Calculated properties

Task: estimate the r2SCAN on r2SCAN+rVV10 geometries result for a surface N atom (bonded to 2 Si, and to Al of the adsorbate; 1.4 Å below the adsorbate-free surface's top heavy atom) beside the adsorbed product of the step N-H* + AlEt3 → N-AlEt2* + C2H6 on β-Si3N4(0001) (6.0 NH2/nm², 6.0 NH/nm²) (coverage 0.67 per nm²) (remark: the product may have lower forms).
Answer: ground-state q_Bader(N) -2.32 e and final-state partial charge on N from Bader analysis, including the charge of the core hole -1.72 e

Task: estimate the r2SCAN on r2SCAN+rVV10 geometries result for an N atom (bonded to C and W) of intact adsorbed W(NtBu)2(NMe2)2 on bare α-Al2O3(0001) (coverage 0.73 per nm²) (remark: less sure, as electrons probably drifted into a level that the hole pulls down).
Answer: final-state partial charge on N from Bader analysis, including the charge of the core hole -1.03 e and number of electrons gained by the adsorbate on core-hole formation from Bader analysis, which overestimates the charge transfer 0.28

Task: estimate the r2SCAN on r2SCAN+rVV10 geometries result for a surface N atom (bonded to 3 Al, and to Al of the adsorbate; level with the adsorbate-free surface's top heavy atom; one of 2 alike) beside reacted AlCl3 (split into AlCl2 (on Al and N) and Cl (on Al)) on clean AlN(10-10) slab (coverage 1.08 per nm²) (remark: other products may be lower).
Answer: ground-state q_Bader(N) -2.39 e, final-state partial charge on N from Bader analysis, including the charge of the core hole -1.76 e and spread of the N 1s initial-state shifts across like atoms (highest minus lowest) 0.23 eV

Task: estimate the r2SCAN meta-GGA result for the N–C complex (N_O–C_Si) in α-quartz silicon(IV) oxide (charge -1, atom: N with 1 C at 1.32 Å and 1 Si at 1.63 Å, part of the defect).
Answer: N Bader charge q (ground state) -1.82 e

Q: What does r2SCAN on r2SCAN+rVV10 geometries give for an N atom (in NH2; bonded to 2 H, and to 2 Ir of the surface) of the adsorbed product of the step NH3 → NH2* + H* (NH3 dissociates at a bond to H) on bare Ir(111) (coverage 0.98 per nm²) (remark: the product may have lower forms)?
A: The ground-state q_Bader(N) is -1.11 e, the final-state partial charge on N from Bader analysis, including the charge of the core hole is -1.20 e and the number of electrons gained by the adsorbate on core-hole formation from Bader analysis, which overestimates the charge transfer is 0.68.

Task: estimate the r2SCAN on r2SCAN+rVV10 geometries result for an N atom (bonded to 2 C and Hf; one of 4 alike) of gaseous tetrakis(ethylmethylamido)hafnium (Hf(NEtMe)4) (isolated molecule).
Answer: ground-state q_Bader(N) -1.31 e, final-state partial charge on N from Bader analysis, including the charge of the core hole -1.20 e and spread of the N 1s initial-state shifts across like atoms (highest minus lowest) 0.06 eV

Q: What does r2SCAN on r2SCAN+rVV10 geometries give for an N atom (in C11H24N3Zr; bonded to 2 C and Zr; accepting an H bond from O; one of 2 alike) of reacted ZrCp(NMe2)3 (turned into C11H24N3Zr (with H from the slab, on O)) on Si(100)-(2×1), with one OH and one H on each dimer, and every OH on the same side of the row (coverage 0.85 per nm²) (remark: other products may be lower)?
A: The ground-state q_Bader(N) is -1.27 e, the final-state partial charge on N from Bader analysis, including the charge of the core hole is -1.21 e, the number of electrons gained by the adsorbate on core-hole formation from Bader analysis, which overestimates the charge transfer is 0.17 and the spread of the N 1s initial-state shifts across like atoms (highest minus lowest) is 0.25 eV.

Task: estimate the r2SCAN on r2SCAN+rVV10 geometries result for a surface N atom (bonded to 5 Ti, and to Si of the adsorbate; 0.3 Å above the adsorbate-free surface's top heavy atom) beside intact adsorbed SiCl4 on clean TiN(100) slab (coverage 0.86 per nm²) (remark: at best metastable, as a reacted form is lower).
Answer: ground-state q_Bader(N) -2.06 e and final-state partial charge on N from Bader analysis, including the charge of the core hole -1.63 e